Computed values

r2SCAN run on O vacancy with added N near the amorphous HfO2/amorphous InGaZn4O7 interface, a-InGaZn4O7 side of interface 1, d = 1.8 Å (remark: one site in one model; a metastable level in HSE06; the glass itself may hold the carrier; the same calculation in HSE06 missed its lab check) finished: transition level above valence band of amorphous InGaZn4O7 (0/-1) = 1.22 eV
PBEsol on rescaled r2SCAN geometries run on NiSi [Pnma], free-standing 1.17 nm thick (010) film, 7 atomic layers, with 3.5 H atoms/nm² adsorbed in an ordered layer on the top face, 300 K, current along [001] (remark: not checked against measurements) finished: ballistic conductance per width (Fermi level shifted by -0.2 eV) = 5.39 G₀/nm, ballistic conductance per width (Fermi level shifted by -0.1 eV) = 5.60 G₀/nm, ballistic conductance per width (Fermi level shifted by +0.1 eV) = 5.68 G₀/nm, ballistic conductance per width (Fermi level shifted by +0.2 eV) = 4.99 G₀/nm
HSE06 on r2SCAN geometries run on amorphous-phase InGaZnO4, Ga atom (neighbours O at 1.85, 1.86 and 1.87 Å; nearest metal Zn at 2.87 Å; 3.91 Å from the defect) with the most spin in its sphere at an O vacancy (charge +1; the missing O was bonded to 2 Ga and 1 Zn; nearest metals Ga at 2.3 Å, Zn at 2.7 Å, Ga at 3.2 Å, Ga at 3.3 Å and Zn at 3.5 Å) (remark: a learned potential made the glass; this form is never the stable one in HSE06) finished: net s spin on the atom (in its PAW sphere) = 0.074 electrons, net p spin on the atom (in its PAW sphere) = 0.103 electrons, net d spin on the atom (in its PAW sphere) = 0.008 electrons
r2SCAN run on amorphous In2O3, In atom (bonded to 6 O; 3.36 Å from the defect) at interstitial H (charge -1; as H on metal; nearest metals In at 1.8 Å, In at 2.0 Å, In at 2.2 Å, In at 3.0 Å and In at 3.4 Å) (remark: such values missed their lab check, which had only other elements; a learned potential made the glass; usually not the lowest form at this charge; includes a lasting rearrangement of the glass) finished: quadrupole coupling C_Q of ¹¹⁵In = -201 MHz, field-gradient asymmetry η = 0.78
r2SCAN with semicore states run on amorphous In-Ga-Zn oxide (In:Ga:Zn = 2:1:1), In atom (bonded to 5 O at 2.08 to 2.20 Å), defect-free, quenched sample 6 (remark: such values missed their lab check, which had only other elements; a learned potential made the glass) finished: quadrupole coupling C_Q of ¹¹⁵In = 73 MHz
r2SCAN+rVV10 run on P42/nmc-phase HfO2 with 6.25% Al and 3.12% Ti cation substitution, compensated by vacancies on 1.56% of the O sites, zero stress, one Hf29Al2TiO63 special quasirandom structure (SQS) (remark: the tetragonal cell is distorted, and is tetragonal only on average) finished: density = 9.936 g/cm³, effective polar phonon frequency = 264 cm-1
HSE06-D3(BJ)//r2SCAN+rVV10 run on methylated a-SiO2 slab modeling SiOCH, bearing 2.8 Si-CH3 groups and 1.4 OH groups per nm², reaction O-H* + Ru(EtCp)2 → O-Ru(EtCp)* + EtCpH (Ru(EtCp)2 = bis(ethylcyclopentadienyl)ruthenium) at a full inhibitor layer of butyltrihydroxysilane (bound by Si(nBu)(OH)3 → SiC4H11O3* + H*; 2.8 per nm²), less one molecule per cell,, in-plane cell area 1.45 nm² (remark: not checked against measurements; one patch of a glass that a learned potential made; the slab may have a lower form) finished: transition-state energy (relative to the separated reactants) = 2.09 eV, activation barrier (from the adsorbed state) = 3.05 eV, shift of the transition-state energy by the inhibitor (inhibited less uninhibited surface, each at its best site) = 0.85 eV, reaction energy (from the separated reactants to the adsorbed products) = 1.24 eV, reaction energy (from the separated reactants to the separated products) = 2.05 eV
r2SCAN run on Heusler Cu2ZrAl [Fm-3m] (remark: not checked against measurements) finished: share of the projected density of states at the Fermi level (Zr s orbitals) = 4 %, share of the projected density of states at the Fermi level (Zr p orbitals) = 1 %, share of the projected density of states at the Fermi level (Zr d orbitals) = 53 %, share of the projected density of states at the Fermi level (Al s orbitals) = 1 %, share of the projected density of states at the Fermi level (Al p orbitals) = 16 %, share of the projected density of states at the Fermi level (Cu s orbitals) = 4 %
r2SCAN+rVV10 run on initially bare Si(100), with buckled dimers (p(2×2)), after adsorbing 13.5 Br per nm², 1.18 nm² cell (remark: a rebuilt layer, which a real surface needn't reach; from a provisional projection) finished: mean Br-Si ICOHP (added Br bonded to 1 Si) = -6.26 eV, mean Br-Si bond order ICOBI (added Br bonded to 1 Si) = 0.90
r2SCAN+rVV10 run on a 6-atom Mn cluster on bare cubic TaN(100), distorted, unreacted with the surface (remark: this method missed its lab check; a larger cell may hold a lower, longer shape; rests on an intact structure that is metastable against reacting with the surface; the slab's magnetism may be an artefact; a soft, vacancy-free slab, unlike the real crystal) finished: energy of the heaped or upright form less the flat-lying form = 0.58 eV
PBE0-D3(BJ)/SMD//B3LYP-D4 run on the aqueous cleavage of the Zr-O bond of Zr(OH)3-OSi(OH)3 (a cluster model of a silicate of Zr) by H3PO4, 3 further explicit waters, etchant at 1 mol/L, a path on which the metal first binds the new group (remark: this method missed its lab check; the change with temperature is unreliable; the metal has fewer neighbors than in many solids, so may react far more easily than its film; the metal may hold too few waters; ωB97M-V's barriers on metals are below measured ones; forms with a further bridge, which can be much lower, were left out) finished: log10 of the Eyring rate per bond in s⁻¹ (80 °C, 1 mol/L of etchant) = 5.5, log10 of the Eyring rate per bond in s⁻¹ (160 °C, 1 mol/L of etchant) = 6.8
transition-state theory on ωB97M-V//r2SCAN+rVV10 run on amorphous HfO2 surface with an OH density of 6.7 nm⁻², reaction O-H* + Ru(tmm)(CO)3 → O-Ru(CO)3(tmm·H)* (Ru(tmm)(CO)3 = tricarbonyl(trimethylenemethane)ruthenium) at a full inhibitor layer of acetylacetone (enol) (bound by Hacac + OH* → C5H7O2* + H2O; 3.3 per nm²), at a gas pressure of 10 Pa, in a 1.19 nm² simulation cell (remark: not checked against measurements; a higher saddle may lie on the way; a surface atom is drawn up, over an unknown barrier; an unconfirmed saddle; one patch of a glass that a learned potential made; with estimated vibrations) finished: log10 of the rate constant of the reaction from the adsorbed state in s⁻¹ (250 °C) = -22.0
transition-state theory on ωB97M-V//r2SCAN+rVV10 run on amorphous Si3N4, surface groups: 4.3 NH2/nm² + 4.3 NH/nm², reaction N-H* + Mo(NtBu)2(NMe2)2 → N-Mo(NtBu)2(NMe2)* + HNMe2 (Mo(NtBu)2(NMe2)2 = bis(tert-butylimido)bis(dimethylamido)molybdenum) at a full inhibitor layer of acetylacetone (enol) (bound by Hacac + NH2* → C5H7O2* + NH3; 3.4 per nm²), less one molecule per cell,, at a gas pressure of 10 Pa, in a 1.16 nm² simulation cell (remark: not checked against measurements; crowded by its periodic images; from a constrained structure, not a true saddle; its edge-sharing tetrahedra may be unusually reactive; one patch of a glass that a learned potential made; the slab has a lower form; with estimated vibrations) finished: log10 of the net rate per site in s⁻¹, ignoring competing reactions (150 °C) = -32.7, log10 of the net rate per site in s⁻¹, ignoring competing reactions (250 °C) = -27.4, log10 of the net rate per site in s⁻¹, ignoring competing reactions (350 °C) = -23.9
rev-vdW-DF2 run on single Ni atom on freestanding 1H-TaS2 monolayer with one S vacancy in the top S layer, adatom site after deposition from below finished: Bader charge of Ni = 0.17 e, Hirshfeld moment of Ni = 0.00 μB, net spin moment = 0 μB, shortest Ni-S distance = 2.11 Å, shortest Ni-Ta distance = 2.62 Å
HSE06 on r2SCAN geometries run on amorphous In-Ga-Zn oxide (In:Ga:Zn = 5:1:3), O atom (bonded to 1 In, 1 Ga and 1 Zn at 1.83 to 2.12 Å), defect-free, quenched sample 2 (remark: such values missed their lab check; a learned potential made the glass) finished: quadrupole coupling C_Q of ¹⁷O = 4.74 MHz
HSE06+rVV10 on r2SCAN+rVV10 geometries run on one Y atom on free-standing monolayer graphene with a V2 defect singly H-terminated at all 4 rim sites (remark: the same calculation in r2SCAN+rVV10 missed its lab check) finished: binding energy (at its deepest site, against the free atom, positive if bound) = 2.83 eV, energy relative to the free atom (at the transition state for passing through) = -0.57 eV, energy relative to an adatom on the pristine sheet (at its deepest site) = -1.14 eV, energy relative to an adatom on the pristine sheet (at the transition state for passing through) = 1.12 eV
r2SCAN+rVV10 run on bare α-Al2O3(0001), reaction NH3 → NH2* + H* (dissociative adsorption), 1.37 nm² cell finished: length of the new H-O bond in the product = 0.97 Å, length of the new N-Al bond in the product = 1.81 Å
HSE06 (relaxed in HSE06) run on Cl dopant at the O site of amorphous In-Zn-O with cation ratio In:Zn = 1:3, on a fourfold-coordinated O site with Zn (1.97, 1.99, 2.06 Å) and In (2.22 Å) neighbors in the pristine host (remark: a learned potential made the glass; not checked against measurements; one site in one model) finished: reaction energy of filling the O vacancy (negative if favourable) (from ½Cl2, charge 0 when empty and +1 when filled, Fermi level at the conduction band minimum) = -2.68 eV, reaction energy of filling the O vacancy (negative if favourable) (from ½Cl2, charge +2 when empty and +1 when filled, Fermi level at the conduction band minimum) = -2.26 eV
ωB97M-V/SMD//B3LYP-D4 run on HCl-induced splitting of GeCl2(OH)-OGeH3 (GeO2 model cluster) at its Ge–O bond under aqueous conditions, 3 additional explicit water molecules, 1 M preassociated etchant, associative pathway (remark: this method missed its lab check) finished: Gibbs energy of the reactant complex relative to the separated reactants (25 °C) = 12.5 kJ/mol, Gibbs energy of the first transition state relative to the separated reactants (Ge-Cl forms, 25 °C) = 29.8 kJ/mol, Gibbs energy of the first intermediate relative to the separated reactants (adduct, 25 °C) = 27.0 kJ/mol, Gibbs energy of the second intermediate relative to the separated reactants (adduct, 25 °C) = 25.1 kJ/mol, Gibbs energy of the third transition state relative to the separated reactants (Ge-O breaks, 25 °C) = 38.2 kJ/mol, Gibbs energy of the product complex relative to the separated reactants (25 °C) = 25.6 kJ/mol
ωB97M-V without VV10//ωB97X-D3(BJ) run on gaseous RhF(CO)2, name: dicarbonylfluororhodium finished: dipole moment = 3.01 D
LAK on r2SCAN geometries run on a-InZnO (In:Zn = 1:5), Zn atom (bonded to 4 O; 3.13 Å from the defect) at an O vacancy (charge +2; the missing O was bonded to 4 Zn; nearest metals Zn at 1.7 Å, Zn at 2.1 Å, Zn at 2.9 Å, Zn at 2.9 Å and Zn at 3.0 Å) (remark: such values missed their lab check; a learned potential made the glass) finished: quadrupole coupling C_Q of ⁶⁷Zn = 20.5 MHz
ωB97M-V//r2SCAN+rVV10 with a CCSD(T) cluster correction run on H-covered Si(001)-2×1, reaction SiHSiH3(g) + H* → SiH2(SiH3)* (insertion in a surface bond) at a surface Ge atom next to Ge, 2.36 nm² cell (remark: not checked against measurements; a structure isn't fully relaxed) finished: reaction energy (from the separated reactants to the product) = -3.00 eV
PBE0-D3(BJ)//ωB97X-D3(BJ) run on gas-phase dissociative ionization e⁻ + SiH2(nPr) → SiH2⁺ + nPr + 2 e⁻ (remark: not checked against measurements) finished: thermochemical threshold energy at 0 K = 11.68 eV
B2GP-PLYP-D3(BJ)//ωB97X-D3(BJ) run on reaction GaH2(AsH3)(g) + e⁻ → GaH(AsH3)⁻(g) + H(g) (remark: not checked against measurements) finished: thermochemical threshold energy at 0 K = 1.62 eV